Computed values

crystal; system; theory; remark; Et − Ev (0/-1), In₀.₅Ga₀.₅As [eV]
As vacancy close to the In₀.₅Ga₀.₅As(110)/Al₂O₃ interface; 5.0 Å into the In0.5Ga0.5As from interface 1, the upper (110) face of In0.5Ga0.5As against Al2O3, at a site bonded to 2 Ga + 2 In; HISS; "one site in one model; a metastable level in HSE06; includes a wider rearrangement of the stack; the same calculation in HSE06 missed its lab check"; 0.62